First-principles data

CsCl-type CsAu (Pm-3m) by LDA -> calculated direct band gap 1.063 eV
Al2GaP2As (P3m1) by PBE+D3(BJ) -> calculated direct band gap 1.692 eV